Calculated properties

Q: What does GGA-PBE give for 4H-SiC [P6_3mc]?
A: The length of lattice vector a is 3.093 Å, the lattice parameter c is 10.12 Å, the crystal density is 3.175 g cm⁻³, the average nearest-neighbor distance ⟨dNN⟩ is 1.894 Å, the minimum distance from C to its nearest neighbors is 1.892 Å and the longest C–X distance (X = first-shell neighbor) is 1.904 Å.
Experimentally, it has a = 3.081, c = 10.085 Å (4H) and a density of 3.21 g/cm³ (4-layer polytype, ceramic, sintered, mixed 4H/6H, powder with 0.6 wt% O).

Q: What does HSE06@PBE give for K2ZnZrO4 [F-43m]?
A: The calculated smallest direct gap is 3.540 eV.

Task: estimate the LDA result for Sn8CuAu [C222].
Answer: density of states within about 0.2 eV of the Fermi energy 0.453 states/eV per atom

Task: estimate the HSE06@PBE result for SnPbCs2Cl6 [P4/mmm].
Answer: calculated smallest direct gap 1.992 eV